Computed values

Co₂CuIn₂ in I4/mmm (+2.4% axial strain along [100] at fixed cross-section) was studied in DFT-PBEsol, where its N(E) within ~0.2 eV of E_F equals 0.895 states/eV per atom, its electron spin polarization in an energy window around E_F equals -64.50 %, its highest spin magnetic moment among all atomic sites equals 1.522 Bohr magnetons, its strain-induced change in total energy equals 3.474 meV/atom and its uniaxial stress (tension positive) equals 3.124 GPa.

NbNi₃ in P6₃/mmc was studied in SOGGA11, where its N(E) within ~0.2 eV of E_F equals 0.624 states/eV per atom and its structural energy difference relative to the I4/mmm form equals 10.55 meV/atom.

Al₅Co₄Fe in P4/mmm was studied in DFT-PBEsol, where its N(E) within ~0.2 eV of E_F equals 0.495 states/eV per atom, its electron spin polarization in an energy window around E_F equals -30.53 % and its highest spin magnetic moment among all atomic sites equals 0.393 Bohr magnetons.

In₂STe₂ in P2/m was studied in rev-vdW-DF2, where its N(E) within ~0.2 eV of E_F equals 0.327 states/eV per atom.

Within DFT-HSE06, Ag₂PdSe in Cmcm (ε_biax = -0.75% in the (001) plane) is found to have a N(E) within ~0.2 eV of E_F of 0.098 states/eV per atom.

TiRh4Al5 in P4/mmm (-0.75% biaxial strain in the (001) plane) was studied in DFT-PBEsol, where its N(E) within ~0.2 eV of E_F equals 0.337 states/eV per atom, its strain-induced change in total energy equals 1.362 meV/atom and its average in-plane stress (tensile positive) equals -1.963 GPa.

Within r²SCAN+D3(BJ), Bi₃Se₄ in R3̄m (pressure: 2 GPa) is found to have a N(E) within ~0.2 eV of E_F of 0.383 states/eV per atom.

Within mBEEF, Mn₂S₆Ti in P3̄m1 is found to have a N(E) within ~0.2 eV of E_F of 0.089 states/eV per atom, an electron spin polarization in an energy window around E_F of 6.70 % and a highest spin magnetic moment among all atomic sites of 3.170 Bohr magnetons.

MoNb₅ in P4/mmm was studied in AM05, where its N(E) within ~0.2 eV of E_F equals 1.202 states/eV per atom.

Ga3AlPBi3 in Pmm2 was studied in DFT-r2SCAN, where its N(E) within ~0.2 eV of E_F equals 0.038 states/eV per atom, its shear modulus (VRH average) equals 28.94 GPa, its Young's modulus (Voigt–Reuss–Hill average) equals 72.99 GPa, its VRH Poisson's ratio equals 0.261, its longitudinal acoustic velocity (polycrystalline average) equals 3.721 km s⁻¹ and its polycrystalline shear wave velocity equals 2.117 km s⁻¹.

purple plague (Al₂Au) ([110] axis strained uniaxially by -2%) was studied in TM, where its N(E) within ~0.2 eV of E_F equals 0.302 states/eV per atom, its average Fermi velocity equals 10.70 10⁵ m/s, its strain-induced change in total energy equals 1.763 meV/atom and its uniaxial stress (tension positive) equals -1.687 GPa.

NiAs-type NbS in P63/mmc (-2.25% uniaxial strain along [11-20]) was studied in r²SCAN+SOC, where its N(E) within ~0.2 eV of E_F equals 0.649 states/eV per atom, its average Fermi velocity equals 5.384 10⁵ m/s, its strain-induced change in total energy equals 3.842 meV/atom and its uniaxial stress (tension positive) equals -3.556 GPa.

Within DFT (LDA), C₄Ti₃W₃ in P3m1 is found to have a N(E) within ~0.2 eV of E_F of 0.726 states/eV per atom.

CoHgNi₂ in P4/mmm (same cell size and shape as CoNi₂Zn) was studied in DFT-PBEsol, where its N(E) within ~0.2 eV of E_F equals 0.879 states/eV per atom, its average Fermi velocity equals 3.028 10⁵ m/s, its electron spin polarization in an energy window around E_F equals -58.98 %, its shear modulus (VRH average) equals 111.9 GPa, its Young's modulus (Voigt–Reuss–Hill average) equals 305.0 GPa and its elastic stiffness coefficient c11 equals 624.5 GPa.

Within DFT-HSE06, Pd₂W₃ in I4/mmm (ε_biax = +2% in the (110) plane) is found to have a N(E) within ~0.2 eV of E_F of 0.599 states/eV per atom and an average in-plane stress (tensile positive) of 2.421 GPa.

Ga₄MnNi₅ in P4/mmm (pressure: 20 GPa) was studied in AM05, where its N(E) within ~0.2 eV of E_F equals 0.507 states/eV per atom, its electron spin polarization in an energy window around E_F equals -11.43 % and its highest spin magnetic moment among all atomic sites equals 3.272 Bohr magnetons.

Within MS-PBEl, GaIr₃Mg₂ in R3̄m (same cell size and shape as Mg₂Co₃Ga) is found to have a N(E) within ~0.2 eV of E_F of 1.039 states/eV per atom.

Within SCAN, Co₂GaGe in Fm3̄m ([111] axis strained uniaxially by +0.75%) is found to have a N(E) within ~0.2 eV of E_F of 0.325 states/eV per atom, an average Fermi velocity of 6.218 10⁵ m/s, an electron spin polarization in an energy window around E_F of 21.10 %, a highest spin magnetic moment among all atomic sites of 0.826 Bohr magnetons, a strain-induced change in total energy of 0.093 meV/atom and a uniaxial stress (tension positive) of 0.883 GPa.

AsLu₂O₂ in I4/mmm was studied in HSEsol, where its N(E) within ~0.2 eV of E_F equals 0.116 states/eV per atom.

AsBi₃Se₂Te₄ in Imm2 (same cell size and shape as InBi₃Se₂Te₄) was studied in DFT-r2SCAN, where its N(E) within ~0.2 eV of E_F equals 0.569 states/eV per atom.

Within rSCAN, Co₂Rh₃Ru in P3m1 is found to have a N(E) within ~0.2 eV of E_F of 1.071 states/eV per atom, an electron spin polarization in an energy window around E_F of -17.27 % and a highest spin magnetic moment among all atomic sites of 2.162 Bohr magnetons.

Ni₂SbY in P6₃/mmc was studied in MS0, where its N(E) within ~0.2 eV of E_F equals 0.711 states/eV per atom.

S₂Ta in R3̄m (-3% axial strain along [112̄0] at fixed cross-section) was studied in HSE06+D3(BJ), where its N(E) within ~0.2 eV of E_F equals 0.371 states/eV per atom and its average Fermi velocity equals 6.873 10⁵ m/s.

Within DFT-PBEsol, Nb2CuCS2 in P3m1 is found to have a N(E) within ~0.2 eV of E_F of 0.292 states/eV per atom, a shear modulus (VRH average) of 79.85 GPa, a Young's modulus (Voigt–Reuss–Hill average) of 207.8 GPa, an elastic stiffness coefficient c11 of 274.9 GPa, an elastic stiffness coefficient c12 of 92.91 GPa and an elastic stiffness coefficient c13 of 132.9 GPa.

Within LAK, ordered CdSe₀.₆Te₀.₄ in C2/m (pressure: 1.5 GPa) is found to have a N(E) within ~0.2 eV of E_F of 0.101 states/eV per atom.

Within SCAN, Ti in Im3̄m is found to have a N(E) within ~0.2 eV of E_F of 2.197 states/eV per atom and an average Fermi velocity of 2.998 10⁵ m/s.

Tl2PBi in I-42d was studied in SCAN+rVV10, where its N(E) within ~0.2 eV of E_F equals 0.122 states/eV per atom.

Within optB88-vdW, rutile-type O₂Ru (ε_biax = -2% in the (001) plane) is found to have a N(E) within ~0.2 eV of E_F of 0.562 states/eV per atom, a strain-induced change in total energy of 11.45 meV/atom and an average in-plane stress (tensile positive) of -8.867 GPa.

CdNbPt₂ in P4/mmm was studied in TPSS, where its N(E) within ~0.2 eV of E_F equals 0.410 states/eV per atom and its average Fermi velocity equals 6.220 10⁵ m/s.

MnFe3 in Pmma (+4.5% uniaxial strain along [100]) was studied in DFT-HSE06, where its N(E) within ~0.2 eV of E_F equals 0.400 states/eV per atom, its electron spin polarization in an energy window around E_F equals -52.68 % and its highest spin magnetic moment among all atomic sites equals 3.589 Bohr magnetons.

TiNb3B4 in Pmm2 was studied in DFT-PBEsol, where its N(E) within ~0.2 eV of E_F equals 0.277 states/eV per atom, its shear modulus (VRH average) equals 206.8 GPa, its Young's modulus (Voigt–Reuss–Hill average) equals 491.7 GPa, its VRH Poisson's ratio equals 0.189, its longitudinal acoustic velocity (polycrystalline average) equals 8.793 km s⁻¹ and its polycrystalline shear wave velocity equals 5.445 km s⁻¹.

Within DFT (LDA), Fe₃Hf₄Mn in P4/mmm (pressure: 4 GPa) is found to have a N(E) within ~0.2 eV of E_F of 0.638 states/eV per atom and a highest spin magnetic moment among all atomic sites of 0.000 Bohr magnetons.